Computed values

Within r²SCAN, Na2Fe(CO3)2 (R-3) is found to have an enthalpy of formation of -1.68 eV atom⁻¹.
RbTlS (P63/mmc) was studied in r²SCAN+rVV10, where its enthalpy of formation equals -0.76 eV atom⁻¹.
Within r²SCAN, tetragonal EuCaO$_2$ (P4/mmm) is found to have an enthalpy of formation of -3.08 eV atom⁻¹.
Within r²SCAN, hexagonal BiPd$_3$ (P6$_3$/mmc) is found to have an enthalpy of formation of -0.21 eV atom⁻¹.
monoclinic Co$_4$Rb$_3$O$_8$ (C2) was studied in r²SCAN+U, where its enthalpy of formation equals -1.30 eV atom⁻¹.
hexagonal V$_2$TiS$_3$ (P6$_3$/mmc) was studied in GGA-PBE, where its enthalpy of formation equals -1.07 eV atom⁻¹.
Within GGA-PBE, rhombohedral SmRbSe$_2$ (R$\bar{3}$m) is found to have an enthalpy of formation of -1.74 eV atom⁻¹.
TbMgAl6 (Fm-3m) was studied in r²SCAN, where its enthalpy of formation equals -0.17 eV atom⁻¹.
Within r²SCAN+rVV10, TaNb2WS8 (Cm) is found to have an enthalpy of formation of -1.13 eV atom⁻¹.
tetragonal ReTiLaKO$_6$ (P4$_2$/mmc) was studied in r²SCAN, where its enthalpy of formation equals -2.78 eV atom⁻¹.
monoclinic Ga$_4$Ba$_3$O$_9$ (C2) was studied in r²SCAN, where its enthalpy of formation equals -2.44 eV atom⁻¹.
beta-Ta$_2$H was studied in r²SCAN, where its enthalpy of formation equals -0.19 eV atom⁻¹. Measurements on Ta2H (phase not stated) find a formation enthalpy of -32.6 kJ/mol (single crystal, 298 K).
tetragonal Au$_2$Ac (I4$_1$/amd) was studied in GGA-PBEsol, where its enthalpy of formation equals -0.76 eV atom⁻¹.
Within HSE, trigonal BeZrAs$_2$ (P3m1) is found to have an enthalpy of formation of -0.67 eV atom⁻¹.
tetragonal ZnSi$_3$C$_2$N$_2$ (P$\bar{4}$m2) was studied in r²SCAN, where its enthalpy of formation equals -0.57 eV atom⁻¹.
Within r²SCAN, TiVGaC (P-3m1) is found to have an enthalpy of formation of -0.71 eV atom⁻¹.